Simulation summary

amorphous InGaZnO4 of low density (4.75 g/cm³), In atom (neighbours O at 2.06, 2.10, 2.11, 2.15 and 2.41 Å; nearest metal In at 3.09 Å; 2.15 Å from the defect) at an O vacancy (charge +1; the missing O was bonded to 3 In; nearest metals In at 2.1 Å, In at 2.3 Å, In at 2.5 Å, Ga at 3.2 Å and Zn at 3.6 Å) by r²SCAN (remark: not checked against measurements; a learned potential made the glass; it may ionize in a larger cell; this method's Ga and In couplings were 30 to 70% too small in two measured radicals; the isotropic part lacks core polarization; this form is never the stable one in HSE06) => isotropic ¹¹⁵In hyperfine coupling 726 MHz, principal ¹¹⁵In hyperfine value (smallest in size) 714 MHz, principal ¹¹⁵In hyperfine value (middle in size) 716 MHz, principal ¹¹⁵In hyperfine value (largest in size) 748 MHz